Calculated properties

GGA-PBEsol gives ordered Hf0.75Zr0.25O2 (P-4m2, No. 115) a mean atomic volume of 11 Å³/atom. PET-OMat-S (machine-learned potential) gives Ag2TaTi (P4/mmm, No. 123) a formation energy per atom of 0.2 eV per atom.